Computed values

We ran r2SCAN on monoclinic SrMnRuO5 (C2, #5) and found that its lead of the best altermagnetic order over the best other is 0.0 meV per magnetic atom. When cubic Sr2Ru2O7 (Fd-3m, #227) is calculated with r2SCAN, the density is 5.71 g/cm³, the energy above competing phases is 81 meV/atom, the cohesive energy is 5.17 eV/atom and the states at Fermi level is 0.23 per eV per atom. When orthorhombic Rh3Sn (Pmmn, #59) is calculated with r2SCAN, the bulk modulus is 223 GPa. We ran HSE06 on monoclinic Ag4CdFe2SnO8 (C2/m, #12) and found that its largest atomic moment is 4.08 μB, its magnetisation is 0.00 T and its lead of parallel spins over the best other order is -9 meV per magnetic atom. When trigonal AlCrO3 (P321, #150) is calculated with r²SCAN+U, the formation energy is -2.84 eV/atom. When tetragonal Au3AsSe4(001) surface (I-42m, #121) is calculated with r²SCAN+D4, the work function is 5.15 eV. We ran r²SCAN+U on orthorhombic CrSbO3 (Pnma, #62) and found that its formation energy is -1.74 eV/atom. When triclinic CaFe6O10(010) surface (P-1, #2) is calculated with r²SCAN+U (remark: may be polar), the surface energy is 1.31 J/m2. When monoclinic CrNiC (Pc, #7) is calculated with r2SCAN (remark: the magnetic order is undecided), the magnetic moment is 0.00 μB/atom. We ran r²SCAN+rVV10 on hexagonal BiInO2 (P6_3/mmc, #194) and found that its magnetic moment is 0.00 μB/atom. Measurements on V2O3 (R-3c) find a formation enthalpy of -1238 kJ/mol (298 K). When V2O3 (C2/c) is calculated with r²SCAN+U, the formation energy is -2.52 eV/atom. When rhombohedral Co4RhPt3 (R-3m, #166) is calculated with r2SCAN, the magnetic moment is 1.18 μB/atom. We ran r2SCAN on TiP-type HfAs and found that its magnetic moment is 0.00 μB/atom. We ran r2SCAN on tetragonal Nb5Si3H (I4/mcm, #140) and found that its magnetic moment is 0.00 μB/atom. We ran r²SCAN+rVV10 on trigonal Bi2CrS4 (P3, #143) and found that its volume is 23.6 Å³/atom. We ran r2SCAN on rhombohedral Ga2Ge7 (R-3m, #166) and found that its magnetic moment is 0.00 μB/atom. We ran r2SCAN on rhombohedral calcium metaplumbate (R3c, #161) and found that its density is 6.92 g/cm³, its energy above competing phases is 25 meV/atom and its cohesive energy is 4.62 eV/atom. When Co2RhPd2 (I4/mmm) is calculated with r2SCAN, the density is 10.77 g/cm³, the energy above competing phases is 14 meV/atom, the cohesive energy is 4.62 eV/atom and the states at Fermi level is 0.79 per eV per atom. We ran r2SCAN on the (111) surface of Mo4CP2 (Pbam) and found that its work function is 4.35 eV. We ran HSE06 on MnV4O5 (C2/m) and found that its volume is 10.1 Å³/atom. When triclinic Ga18Se5 (P-1, #2) is calculated with the learned potential PET-MAD, at its own relaxed structure and not DFT's, the volume in a learned potential, at its own relaxed structure is 22.48 Å³ per atom, the formation energy in a learned potential, at its own relaxed structures is -0.244 eV per atom and the energy above rivals in a learned potential, at its own relaxed structures is 59 meV per atom. We ran r2SCAN on rhombohedral Be4BC2N(10-11) surface (R-3m, #166) and found that its surface energy is 0.93 J/m2. We ran derived from G0W0@HSE06 on RbTlBiF6 (P21/c) (start: HSE06) and found that its widening of HSE06's gap by G0W0 is 2.36 eV. We ran r2SCAN on orthorhombic MnBe3 (Pmmn, #59) and found that its computed band gap is 0.00 eV. When C2/c clinoferrosilite (ferrous metasilicate) is calculated with r²SCAN+U, the magnetic moment is 0.00 μB/atom. We ran r²SCAN+U on the (10-14) surface of NdFeO3 (R-3c) and found that its surface energy is 1.16 J/m2. When VRuAs (P-62m) is calculated with r2SCAN, the density is 8.59 g/cm³, the energy above competing phases is 30 meV/atom, the cohesive energy is 5.05 eV/atom and the states at Fermi level is 0.55 per eV per atom. When Mo6FeCo2B6 (Immm) is calculated with r2SCAN, the magnetic moment is 0.00 μB/atom. We ran r²SCAN+rVV10 on monoclinic Bi2O(SeO3)Se (P2_1, #4) and found that its magnetic moment is 0.00 μB/atom. When cubic Fe3Co4Ga (Im-3m, #229) is calculated with r2SCAN, the largest atomic moment is 3.05 μB, the magnetisation is 1.89 T, the size of the spin polarisation at Fermi level is 64 % and the lead of parallel spins over the best other order is 199 meV per magnetic atom. We ran r²SCAN+rVV10 on trigonal MgAlAsTe (P3m1, #156) and found that its magnetic moment is 0.00 μB/atom. When monoclinic SrScZrAs3 (P2_1/m, #11) is calculated with r2SCAN, the formation energy is -1.42 eV/atom.